Computed values

Formula & Space group & System & Method & Remark & p contribution to the site's PAW-sphere spin magnetisation [electrons] \\
\hline
monoclinic hafnium(IV) oxide & - & cobalt at an interstitial site (Co$_{\mathrm{i}}$), charge 0, spin 1/2, about C1 symmetry, nucleus: O with 1 Co at 2.16 Å and 4 Hf at 2.18 to 2.29 Å, 2.16 Å from the atom with the most spin & HSE06 & - & 0.026 \\
monoclinic ordered Hf$_{0.5}$Zr$_{0.5}$O$_{2}$ & Pc & missing oxygen atom neighboring an aluminum atom occupying a hafnium lattice site (V$_{\mathrm{O}}$–Al$_{\mathrm{Hf}}$), polar orthorhombic phase, Hf and Zr in alternate (001) planes, charge 0, spin 1/2, on the O site with 2 Hf and 2 Zr at a mean 2.19 Å, about C1 symmetry, nucleus: O with 2 Hf at 2.14 to 2.21 Å and 2 Zr at 2.14 to 2.26 Å, 2.21 Å from the atom with the most spin & HSE06 & - & 0.011 \\
low quartz (silicon(IV) oxide) & - & oxygen interstitial (O$_{\mathrm{i}}$), charge +1, spin 1/2, about C1 symmetry, nucleus: O with 1 O at 1.31 Å and 1 Si at 1.77 Å, part of the defect, 1.31 Å from the atom with the most spin & HSE06 & - & 0.398 \\
cubic yttrium sesquioxide & - & missing oxygen atom neighboring a missing oxygen atom (V$_{\mathrm{O}}$–V$_{\mathrm{O}}$), charge +1, spin 1/2, about C2 symmetry, nucleus: O with 4 Y at 2.23 to 2.34 Å, 4.68 Å from the atom with the most spin, mean of 2 alike & HSE06 & - & -0.004 \\
GaN (gallium mononitride) & - & manganese atom occupying a gallium lattice site (Mn$_{\mathrm{Ga}}$), charge 0, spin 2, about C3v symmetry, nucleus: N with 4 Ga at 1.94 to 1.95 Å, 4.92 Å from the atom with the most spin, mean of 6 alike & HSE06 & - & 0.003 \\
wurtzite AlN & P63mc & As on Al's site, charge +1, spin 1/2, about Cs symmetry, nucleus: N with 1 As at 1.92 Å and 3 Al at 1.93 to 1.95 Å, 3.19 Å from the atom with the most spin & HSE06 & this charge is never the stable one & 0.049 \\
β-trisilicon tetranitride & P6$_{3}$/m & germanium atom occupying a nitrogen lattice site (Ge$_{\mathrm{N}}$), charge -2, spin 1/2, on the N site with 3 Si at a mean 1.74 Å, about Cs symmetry, nucleus: N with 3 Si at 1.72 to 1.76 Å, 3.09 Å from the atom with the most spin & HSE06 & this charge is never the stable one & 0.019 \\
tetragonal strontium titanium trioxide & I4/mcm & aluminum atom occupying a titanium lattice site (Al$_{\mathrm{Ti}}$), charge +1, spin 1, about C1 symmetry, nucleus: O with 2 Ti at 1.96 Å and 2 Sr at 2.62 to 2.71 Å, 2.71 Å from the atom with the most spin, mean of 2 alike & HSE06 & some of the distortion may be the host's own & 0.054 \\